Calculated properties

| formula | symmetry | method | remark | hole mass (harmonic mean over directions) [m_e] |
|---|---|---|---|---|
| InLuCl6 | C2/c | v2-sregTM | doubtful | 1.466 |
| Kr | P63/mmc | rVV10 | - | 1.764 |
| Sr2Ca2Sb2Te | I4/mmm | rSCAN | - | 0.302 |
| RbMgCrI6 | P312 | HLE16 | doubtful | 1.303 |